Calculated properties

compound	space group	case	observed	method	remark	result
trigonal RhAuBi$_{2}$	No. 164	-	-	the Boltzmann equation for a metal (r²SCAN, scaled by Ziman's formula, with PBEsol's spin-orbit correction)	-	phonon-limited resistivity at 77 K by Ziman's formula in r2SCAN, with any correction for spin-orbit coupling 5.84 μΩ cm
SrRh2Ga3	Cmcm	(100) surface	-	r2SCAN	-	surface energy 1.07 J/m²
monoclinic Mo$_{2}$As$_{3}$	No. 12	-	-	r2SCAN	-	phonon-limited resistivity at 300 K along the best direction 82.94 μΩ cm
orthorhombic Hf$_{3}$Cu$_{4}$Si$_{4}$	No. 71	-	-	r²SCAN, for the best-conducting or the mean polarisation	above a zero of ε1 at 0.99 eV that is too damped to count	energy of the lowest plasmon for the best-conducting or the mean polarisation 18.43 eV
tetragonal In$_{2}$GeTe	No. 122	-	-	Boltzmann equation in r²SCAN+rVV10	-	share of the lattice thermal conductivity that is tunnelling between modes at 300 K by the Boltzmann equation in r2SCAN 1.83 %; ratio of the best direction's lattice thermal conductivity to the worst's at 300 K by the Boltzmann equation in r2SCAN 1.15; lattice thermal conductivity in its worst direction at 300 K by the Boltzmann equation in r2SCAN 4.91 W/(m K); mean width of the phonons, as a share of their frequency, at 300 K by the Boltzmann equation in r2SCAN 1.04 %; mean lattice thermal conductivity in r2SCAN with dispersion forces at 300 K 5.41 W/(m K)
cubic GdCu$_{4}$In	No. 216	-	-	r²SCAN, with independent particles	-	film's extinction coefficient k at 193 nm 2.05; film's refractive index n at 193 nm 1.01
hexagonal Ta$_{2}$CuGa$_{3}$	No. 194	-	-	r2SCAN	-	volume 14.6 Å³ per atom
cubic perovskite PbZrO$_{3}$	-	-	PbZrO3 (Pbam): refractive index = 2.2 (at 589 nm, greatest principal value)	PBE0, of the electrons alone, at long wavelengths	-	birefringence 0.000; refractive index 2.382
tetragonal PrZn$_{2}$Ga$_{2}$	No. 139	(110) slab	-	r2SCAN	-	surface energy 1.33 J/m²
orthorhombic Tb$_{2}$SeS$_{2}$	No. 71	-	-	r2SCAN	-	lattice thermal conductivity along a at 300 K by the Boltzmann equation in r2SCAN 7.49 W/(m K); lattice thermal conductivity along b at 300 K by the Boltzmann equation in r2SCAN 7.01 W/(m K); lattice thermal conductivity along c at 300 K by the Boltzmann equation in r2SCAN 4.05 W/(m K); free path beyond which half of the heat is carried at 300 K by the Boltzmann equation in r2SCAN 70.3 nm; mean lattice thermal conductivity with one isotope of each element at 300 K by the Boltzmann equation in r2SCAN 6.23 W/(m K); share of the heat-carrying phonons' scattering that is by four-phonon collisions at 300 K by the Boltzmann equation in r2SCAN 11.9 %
Sr2YOsO6	P21/c	-	-	HSE06	-	calculated least direct gap 2.41 eV; calculated band gap with spin-orbit coupling 2.08 eV
orthorhombic BaGd$_{2}$NiO$_{5}$	No. 71	-	-	Boltzmann equation in r²SCAN+U	without scattering by spins	ratio of the lattice thermal conductivity in r2SCAN+U at 300 K in the best direction to that in the worst 1.63; lattice thermal conductivity in r2SCAN+U at 300 K in the worst direction 2.30 W/(m K); mean lattice thermal conductivity at 300 K by the Boltzmann equation in r2SCAN+U 2.98 W/(m K)
Ti$_{2}$SnC MAX phase	-	-	-	r2SCAN	-	width of the hyperbolic range of photon energy 0.00 eV; chroma C* 2; lightness L* 74.6; redness a* -2; yellowness b* 0.0; least plasma energy over polarisations 3.27 eV
Ag2Ga2TeSe3	C2	-	-	r²SCAN+rVV10	-	lattice thermal conductivity in its best direction at 300 K by the Boltzmann equation in r2SCAN 0.71 W/(m K)
monoclinic KAu$_{3}$In$_{4}$	No. 12	-	-	r2SCAN	-	resistivity at 300 K 30.9 μΩ cm
triclinic BaMg$_{3}$GeN$_{4}$	No. 2	temperature: 300	-	HSE06	-	lattice thermal conductivity along c at 300 K by the Boltzmann equation in HSE06 4.89 W/(m K); rise in the lattice thermal conductivity in HSE06 at 300 K with one isotope of each element 1.4 %